Simulation summary

According to HSE06 with spin-orbit coupling, Ag₃Zn₂SbO₆ (space group R3̄c) (plane: (0 0 1), donors: 10, acceptors: 10, bias: 0.3, permittivity: 2.01) has a calculated minimum direct gap minus fundamental gap of 0.03 eV and a DOS effective mass of electrons in the n region of 0.39 m_0.

At the r²SCAN+rVV10 level, the (114) surface plane of Na₃Ag₄Sb₄ (space group Immm) shows a work function of 4.21 eV.